DFT results

r2SCAN predicts that normal spinel magnesium aluminate has a main component Vzz of the EFG tensor at Mg of 0.00 ×10²¹ V/m², a main component Vzz of the EFG tensor at Al of -0.90 ×10²¹ V/m², an EFG asymmetry parameter η at the Al site of 0.00, a magnitude of the Al quadrupole coupling constant of 3.20 MHz, a position of the highest-frequency peak in the aluminum NQR spectrum of 0.961 MHz and a main component Vzz of the EFG tensor at O of -1.64 ×10²¹ V/m². r2SCAN gives La2RuIr3 [P63/mmc] a σ_abs/V for a small spherical nanoparticle in water at λ = 400–700 nm of 10 μm²/μm³ and a σ_abs/V for a small spherical nanoparticle in water at λ = 700–1350 nm of 3.1 μm²/μm³. r2SCAN predicts that MgZnW₂N₄ [P-3m1] has a calculated smallest valence-to-conduction band separation at the same k-point of 2.09 eV and a calculated band gap with SOC of 0.76 eV. r2SCAN predicts that BaLa₂Ag₂Sn₂ [R-3m] has a total solar absorptance of an opaque surface of 47 %, a visible light transmission (VLT) through a 10 nm film of 18 %, a spectral width of the hyperbolic regime of 0.00 eV and a mean interband ε″ (800–2500 nm) of 16.